Computed values

| Compound | Symmetry | Case | Method | Result |
|---|---|---|---|---|
| ordered GeSe0.75S0.25 | P-1, triclinic | As_{Se} defect, atomically ordered alloy, substitution at the 2i Wyckoff site, 3 neighbouring Ge atoms, average site–Ge distance 2.57 Å | hybrid DFT (HSE06) | nearest-neighbor As-Ge distance (charge state 0) 2.51 Å; Δr(As) from the lattice site, q = 0 0.19 Å; nearest-neighbor As-Ge distance (charge state -1) 2.52 Å; Δr(As) from the lattice site, q = -1 0.15 Å |
| rutile GeO2 | P42/mnm | As on O's site | DD-RSH-CAM | nearest-neighbor As-Ge distance (charge state -1) 2.19 Å; Δr(As) from the lattice site, q = -1 0.63 Å |